| formula | space group | functional | electron mobility at room temperature (AMSET) [cm² V⁻¹ s⁻¹] | maximum n-type power factor at room temperature (AMSET) [μW/(cm K²)] | Seebeck coefficient calculated with AMSET at room temperature and an electron concentration of 10¹⁹ cm⁻³ [μV K⁻¹] | maximum n-type thermoelectric figure of merit at room temperature for an assumed κ_L | AMSET electron mobility along the second-best axis at room temperature [cm² V⁻¹ s⁻¹] | Fröhlich scattering rate for electrons in the pristine material at room temperature [per ps] |
|---|---|---|---|---|---|---|---|---|
| cubic Cd₃BeTe₄ | P-43m | AMSET (r2SCAN's bands fitted to HSE06's, with spin-orbit coupling) | 407 | 7.0 | -97 | 0.18 | 407 | 30.5 |